{"formula": "Y3Au7Sn3", "sg": "P63/m", "xc": "r2SCAN meta-GGA", "Sn 5p electron count per atom (filled states)": 3.1, "Sn 5p-band center vs. E_F (occupied states) [eV]": -3.24}